DFT results

[ωB97M-V/SMD//B3LYP-D4] SiH₂(NH₂)-H + HO₂⁻ reaction in water oxidizing the Si-H bond (cluster model of hydrogen-rich nitride or polysilazane), 3 additional explicit waters, etchant concentration 1 mol L⁻¹, via a stepwise oxidation mechanism, not the lowest route located (remark: this method missed its lab check; rough, as a constrained structure stands in for a saddle; probably too high, as this functional overestimates saddles with a long O-O bond): Gibbs free energy of activation ΔG‡ at 25 °C for the greatest climb from the reactants or any previously reached minimum = 90.3 kJ mol⁻¹
[PBE0-D3(BJ)/SMD//B3LYP-D4] hydrolysis of the Sc–O bond in the Sc₂O₃ cluster model ScF₂(H₂O)-OSc(OH)₂(H₂O) by H2O in aqueous solution, model with 3 extra explicit waters, bond hydrolysis in pure water (remark: this method missed its lab check; the metal has fewer neighbors than in many solids, so may react far more easily than its film; the metal may hold too few waters; ωB97M-V's barriers on metals are below measured ones; forms with a further bridge, which can be much lower, were left out): Gibbs free energy of activation ΔG‡ at 25 °C for the greatest climb from the reactants or any previously reached minimum = 40.1 kJ mol⁻¹, log10 k (Eyring, per bond, k in s⁻¹, 25 °C, pure water) = 5.8